Calculated properties

| formula | symmetry | functional | magnetic moment [μB per atom] |
|---|---|---|---|
| tetragonal Ca3Pd4Pb13 | P42/mmc, #131 | DFT (r2SCAN) | 0.00 |
| rhombohedral Pb21V7O27(PO4)7Te | R3, #146 | r²SCAN+rVV10 | 0.00 |
| rhombohedral LiBaLaMoO6 | R3, #146 | DFT (r2SCAN) | 0.00 |
| tetragonal Cs2Sr3Ti4O11F2 | I4/mmm, #139 | r²SCAN+rVV10 | 0.00 |